DFT results

Crystal & Space group & Theory & Remark & Result \\
\hline
La2Rh3IrGa4 & P-4m2, #115 & r²SCAN & - & density of states at the Fermi level with spin-orbit coupling 0.43 per eV per atom \\
Ba5(PO4)3Cl & P63/m & r²SCAN & - & electron DOS effective mass 0.84 m_e; effective density of states at the conduction band edge at room temperature 1.9e+19 per cm³; energy separation to the next conduction band 0.18 eV; mh* 11 m_e; density-of-states mass md* for holes 12 m_e; effective valence band density of states (300 K) 9.9e+20 per cm³ \\
Hf2Zr3TiN6 & C2/m, #12 & r²SCAN & - & single-crystal elastic constant C11 474 GPa; single-crystal elastic constant C12 147 GPa; single-crystal elastic constant C13 185 GPa; single-crystal elastic constant C22 471 GPa; single-crystal elastic constant C23 182 GPa; single-crystal elastic constant C33 442 GPa \\
Sc5Si3 & I4/mcm & r²SCAN & - & single-crystal elastic constant C11 204 GPa; single-crystal elastic constant C12 53.0 GPa; single-crystal elastic constant C13 47.4 GPa; single-crystal elastic constant C33 120 GPa; single-crystal elastic constant C44 31.3 GPa; single-crystal elastic constant C66 82.9 GPa \\
LiTaCl6 & P-31m, #162 & r2SCAN+rVV10 & - & n(Ta 5d) per atom summed over filled states 3.3; n(Cl 3p) per atom summed over filled states 5.4; normalized first moment of the occupied Cl 3p projected density of states about the VBM -1.71 eV \\
Pd4Au5 & I4/mmm, #139 & r²SCAN & metallic, and in good metals electrons carry most of the heat & Pugh's ratio B/G 4.15; longitudinal wave speed cL 3.74 km s⁻¹; transverse speed of sound 1.59 km s⁻¹; mean sound velocity vm 1.80 km s⁻¹; Debye temperature 212 K; lower limit of lattice thermal conductivity 0.60 W/m-K \\
Nb2Zn3Ga & R-3m & r²SCAN & - & single-crystal elastic constant C11 305 GPa; single-crystal elastic constant C12 92.4 GPa; single-crystal elastic constant C13 90.0 GPa; single-crystal elastic constant C33 273 GPa; single-crystal elastic constant C44 109 GPa; single-crystal elastic constant C14 -3.3 GPa \\
Cs2PbGeO4 & Pmmn, #59 & r²SCAN & - & principal EFG component Vzz at the Cs site 13.0 ×10²¹ V/m²; asymmetry parameter of the electric field gradient at Cs 0.32; abs(CQ) for Cs 1.08 MHz; highest zero-field quadrupole resonance frequency of the Cs nuclei 0.228 MHz; principal EFG component Vzz at the Pb site -22.4 ×10²¹ V/m²; asymmetry parameter of the electric field gradient at Pb 0.97 \\